Simulation summary

## Ba3ScAs3 [P21/c]
r2SCAN+rVV10 results
nearest neighbours (Sc–As): 2.61 Å
nearest neighbours (Ba–As): 3.16 Å

## SrLaRu2O6 [Pmn21]
r²SCAN results
nearest neighbours (Ru–O): 2.00 Å
nearest neighbours (La–O): 2.39 Å
nearest neighbours (Sr–O): 2.45 Å

## RbPdAuCl6 [Cm]
r2SCAN+rVV10 results
nearest neighbours (Pd–Cl): 2.26 Å
nearest neighbours (Au–Cl): 2.28 Å
nearest neighbours (Rb–Cl): 3.19 Å

## Sc2Nb2C3 [C2/m]
r²SCAN results
nearest neighbours (Nb–C): 2.12 Å
nearest neighbours (Sc–C): 2.31 Å

## MnFe2Al3 [Pmmm]
r²SCAN results
nearest neighbours (Fe–Al): 2.61 Å
nearest neighbours (Mn–Al): 2.64 Å

## NaBaFeAmO6 [F-43m]
r2SCAN+U results
nearest neighbours (Fe–O): 2.00 Å
nearest neighbours (Am–O): 2.08 Å
nearest neighbours (Ba–O): 2.88 Å
nearest neighbours (Na–O): 2.88 Å

## Hf4C2AsTe [P-6m2]
r²SCAN results
nearest neighbours (Hf–C): 2.33 Å
nearest neighbours (Hf–As): 2.72 Å
nearest neighbours (Hf–Te): 2.93 Å

## C4H2CoN2O5S [P21]
r2SCAN+rVV10 results
nearest neighbours (O–H): 0.98 Å
nearest neighbours (C–O): 1.24 Å
nearest neighbours (C–N): 1.33 Å
nearest neighbours (N–S): 1.63 Å
nearest neighbours (Co–O): 2.00 Å